Calculated properties

- BaSrHf2O6 (space group P4/mmm), +1.2% shear strain between [110] and [001]: SCAN (remark: doubtful) hole effective mass (harmonic mean over directions) 1.267 m0
- Ga2Al2SnO8 (space group C2/m), +1% biaxial strain in the (001) plane: GGA-PBEsol (remark: doubtful) hole effective mass (harmonic mean over directions) 2.961 m0
- Mg3SeTe2 (space group P3m1): RPBE hole effective mass (harmonic mean over directions) 0.476 m0
- Pb4MgSe3Te2 (space group R3m): PW91 hole effective mass (harmonic mean over directions) 0.171 m0
- orthorhombic MgGeN2 (space group Pna21), +3% biaxial strain in the (001) plane, other dimensions held: vdW-DF-cx hole effective mass (harmonic mean over directions) 0.518 m0
- WMoO6 (space group P21/m), under uniaxial strain of -3% in the [001] direction, other dimensions fixed: GGA-PBE hole effective mass (harmonic mean over directions) 1.730 m0
- HfGe2SiO8 (space group P3), (0001) plane strained biaxially by +2.4%, remaining dimensions unchanged: GGA-PBE (remark: doubtful) hole effective mass (harmonic mean over directions) 2.610 m0
- CdZn5O6 (space group Pmm2), +2.4% equibiaxial strain in (001): GGA-PBEsol hole effective mass (harmonic mean over directions) 0.233 m0
- Pb3Cl5Br (space group Cmc21), at 4.5 GPa: r²SCAN (remark: doubtful) hole effective mass (harmonic mean over directions) 3.836 m0
- Ge2SiN4 (space group R3m), +1.5% equibiaxial strain in (0001): r²SCAN hole effective mass (harmonic mean over directions) 0.691 m0
- GeSiO4 (space group C2/m), at 3 GPa: GGA-PBEsol hole effective mass (harmonic mean over directions) 1.247 m0
- AlCl3 (space group C2/m), +1.2% equibiaxial strain in (001): PBE+D3 hole effective mass (harmonic mean over directions) 1.633 m0, strain energy 1.956 meV/atom, mean in-plane stress (negative in compression) 1.129 GPa